Simulation summary

When Y on Hf's site in a stack of amorphous HfO2 between TiN(001) electrodes with 5.2 more O per nm² (2.8 Å from the electrode's outer plane at interface 1, at a site bonded to 1 N + 7 O, 8.6×10¹³ per cm²) is calculated with LAK (remark: one site in one model; only its sign was checked against measurements), the electron injection barrier shift (positive = EWF increase) is 0.12 eV.
We ran DFT-HSE06 on Cl-for-O substitution in the TiN(001)/a-Ta2O5/TiN(001) stack (excess O: 5.2 nm⁻²) (2.2 Å from the outermost atomic plane of the electrode at interface 1, coordinated by 1 Ta and 1 Ti, 8.6×10¹³ cm⁻²) (remark: one site in one model; only its sign was checked against measurements) and found that its electron injection barrier shift (positive = EWF increase) is -0.08 eV.
When Mg doping on the Hf site in an amorphous HfO2 capacitor stack with Ru(0001) electrodes on both sides (2.9 Å from the outermost atomic plane of the electrode at interface 1, coordinated by 5 O and 3 Ru, 10.5×10¹³ cm⁻²) is calculated with DFT-r2SCAN (remark: one site in one model; includes a wider rearrangement of the stack; another form of the defect shifts it differently; only its sign was checked against measurements), the electron injection barrier shift (positive = EWF increase) is 0.52 eV.